DFT results

At the DFT-r2SCAN level, ScTaNi₄Al₂ (P4/mmm, No. 123) shows a states at the Fermi level of 0.63 per eV per atom.
At the DFT-r2SCAN level, Sc₃Rh₂Ag (P4/mmm, No. 123) shows a states at the Fermi level of 0.48 per eV per atom.
At the DFT-r2SCAN level, Au₅In₄Sn (I4/m, No. 87) shows a states at the Fermi level of 0.35 per eV per atom.
At the DFT-r2SCAN level, SrPd8P2 (C2/m) shows a states at the Fermi level of 0.37 per eV per atom.
At the r²SCAN+rVV10 level, RbYbGaTe3 (Cmcm) shows a states at the Fermi level of 0.71 per eV per atom.
According to DFT-r2SCAN, Ta₃W (Cmmm, No. 65) has a states at the Fermi level of 0.98 per eV per atom.
According to DFT-r2SCAN, Y4GeSe2S (P2/m) has a states at the Fermi level of 0.32 per eV per atom.
According to DFT-r2SCAN, Sc₂Mg₂Pd (I4/mmm, No. 139) has a states at the Fermi level of 0.46 per eV per atom.
At the DFT-r2SCAN level, ZrTi₂Bi (Cmcm, No. 63) shows a states at the Fermi level of 0.50 per eV per atom.
According to DFT-r2SCAN, Sc₄Pd₂Cu (R3̄m, No. 166) has a states at the Fermi level of 0.70 per eV per atom.
At the DFT-r2SCAN level, Ta₃WB₄ (Pm, No. 6) shows a states at the Fermi level of 0.25 per eV per atom.
At the DFT-r2SCAN level, V2RuRh (Amm2) shows a states at the Fermi level of 0.61 per eV per atom.